Simulation summary

tetragonal TiWTaC3 (I4mm), Zr(Ta) center, 1/5 substitution; DFT (PBE); substitution energy -0.3 eV